Crystal	Symmetry	Functional	Result	measured
Cs3SbSe3	P213	r²SCAN+rVV10	density 4.29 g/cm³; energy above competing phases -77 meV/atom; cohesive energy 3.05 eV/atom	-
TlBaLaCl6	P-6	r²SCAN+rVV10	density 4.73 g/cm³; cohesive energy 4.43 eV/atom	-
TlPbSnTe3 (thallium lead tin telluride)	P3m1, no. 156	r²SCAN+rVV10	density 7.67 g/cm³; energy above competing phases 31 meV/atom; cohesive energy 3.08 eV/atom; states at Fermi level 0.61 per eV per atom	-
KNi2As (potassium nickel arsenide)	P63/mmc, no. 194	r2SCAN	density 4.71 g/cm³; energy above competing phases 110 meV/atom; cohesive energy 3.48 eV/atom; states at Fermi level 0.69 per eV per atom	-
Cs2LiSbS4	C2	r2SCAN	density 3.27 g/cm³; energy above competing phases 3 meV/atom; cohesive energy 3.24 eV/atom	-
RbPt4Ge3 (rubidium platinum germanide)	P4/mmm, no. 123	r2SCAN	density 10.68 g/cm³; energy above competing phases 29 meV/atom; cohesive energy 4.84 eV/atom; states at Fermi level 0.36 per eV per atom	-
CsGeI3	Pmn21	r²SCAN+rVV10	density 4.63 g/cm³; energy above competing phases -12 meV/atom; cohesive energy 2.77 eV/atom	-
TaSi (tantalum silicide)	P213, no. 198	r2SCAN	density 11.00 g/cm³; energy above competing phases 118 meV/atom; cohesive energy 6.77 eV/atom; states at Fermi level 0.30 per eV per atom	-
CuZn3RhO5	P3m1	r2SCAN	density 6.23 g/cm³; energy above competing phases 11 meV/atom; cohesive energy 4.09 eV/atom	-
Tl2PbF4 (thallium lead fluoride)	I4/mmm, no. 139	r²SCAN+rVV10	density 8.33 g/cm³; energy above competing phases 16 meV/atom; cohesive energy 3.77 eV/atom	-
V2GaC	P63/mmc	r2SCAN	density 6.47 g/cm³; energy above competing phases -59 meV/atom; cohesive energy 5.54 eV/atom; states at Fermi level 0.58 per eV per atom	density 6.39 g/cm³ (theoretical density from lattice parameters)
Cs4CaF6 (cesium calcium fluoride)	R-3m, no. 166	r2SCAN	density 4.09 g/cm³; energy above competing phases 44 meV/atom; cohesive energy 4.13 eV/atom	-
β-K2Te2	P63/mmc, no. 194	r²SCAN+rVV10	density 3.41 g/cm³; energy above competing phases 17 meV/atom; cohesive energy 2.71 eV/atom	-
SrMgSbAs	Imm2, no. 44	r²SCAN+rVV10	density 4.75 g/cm³; energy above competing phases 53 meV/atom; cohesive energy 3.38 eV/atom; states at Fermi level 0.05 per eV per atom	-
Hf2ReIr	P4/mmm	r2SCAN	density 17.62 g/cm³; energy above competing phases 13 meV/atom; cohesive energy 7.64 eV/atom; states at Fermi level 0.31 per eV per atom	-
NaGaSnO4 (sodium gallium tin oxide)	P21/m, no. 11	r2SCAN	density 5.02 g/cm³; energy above competing phases 60 meV/atom; cohesive energy 4.57 eV/atom	-